DFT results

- Si(CH3)2(NH2)2 + NH3 → Si(CH3)(NH2)3 + CH4 protolysis transition state in the gas phase, reaction path with 2S+1 = 1: ωB97X-D3(BJ) imag. freq. (abs. value) 1111 cm⁻¹, Si···H separation in the additional bonding contact between the reactants 1.97 Å, Mayer bond order for the additional inter-reactant Si-H bond 0.14, Hirshfeld charge of the first reactant fragment -0.20 e
- transition state for the gas-phase abstraction reaction AlH(CH3)2 + Br → AlH(CH2)(CH3) + HBr, reaction path with 2S+1 = 2: ωB97X-D3(BJ) imag. freq. (abs. value) 201 cm⁻¹, Al···Br separation in the additional bonding contact between the reactants 2.85 Å, Mayer bond order for the additional inter-reactant Al-Br bond 0.26, Hirshfeld charge of the first reactant fragment -0.03 e, α minus β electron population on the first reactant's atoms 0.92